Simulation summary

Compound  Space group  System  Functional  Remark  Result
titanium trisulfide  Cmcm, orthorhombic  atomically thin sheet, 2 layers thick  rVV10  doubtful: the gap is so narrow that the bands may be inverted  hole mass (harmonic mean over directions) 0.510 m_e
RhPCl$_{2}$  P3m1, trigonal  -  vdW-DF2  doubtful  hole mass (harmonic mean over directions) 1.453 m_e
YAgSnTe$_{3}$  P2$_{1}$/m, monoclinic  -  vdW-DF2  -  hole mass (harmonic mean over directions) 0.414 m_e
BeZn$_{3}$S$_{2}$Se$_{2}$  R3m, rhombohedral  -  SG4  -  hole mass (harmonic mean over directions) 0.362 m_e
Sr$_{3}$TaNbO$_{8}$  R3m, rhombohedral  -  r²SCAN  doubtful  hole mass (harmonic mean over directions) 2.253 m_e
Ir₂IBr₅  P1  -  r2SCAN+rVV10  -  hole mass (harmonic mean over directions) 1.802 m_e; energy of mixing from IrI3 and IrBr3 in the C2/m structure 5.953 meV/atom
Ba$_{8}$Zn$_{4}$N$_{4}$SbAs$_{2}$P  Cm, monoclinic  -  GGA-PBEsol  doubtful  hole mass (harmonic mean over directions) 0.264 m_e
strontium scandate  Cmcm, orthorhombic  -  r²SCAN  doubtful  hole mass (harmonic mean over directions) 1.482 m_e
CoPTe  P2$_{1}$3, cubic  -  LDA  -  hole mass (harmonic mean over directions) 0.366 m_e
MgTl2SiTe4  I-42m  -  TASK  -  hole mass (harmonic mean over directions) 0.624 m_e
SnGe$_{3}$S$_{2}$Se$_{2}$  R3m, rhombohedral  -  r²SCAN  doubtful: the gap is so narrow that the bands may be inverted  hole mass (harmonic mean over directions) 0.338 m_e
ordered Sn$_{1.5}$Ge$_{1.5}$N$_{4}$  Imm2, orthorhombic  -  HLE16  -  hole mass (harmonic mean over directions) 0.926 m_e
Rb$_{2}$ZrBr$_{5}$Cl  I4mm, tetragonal  -  GGA-PBEsol  doubtful  hole mass (harmonic mean over directions) 1.119 m_e
MgSnGe$_{2}$O$_{6}$  R3, rhombohedral  -  GGA-PBEsol  -  hole mass (harmonic mean over directions) 0.832 m_e
Hg4Sr3ZnO8  R-3m  -  r²SCAN  doubtful  hole mass (harmonic mean over directions) 2.306 m_e
W$_{4}$MoS$_{6}$Te$_{4}$  Cm, monoclinic  -  LDA  -  hole mass (harmonic mean over directions) 1.019 m_e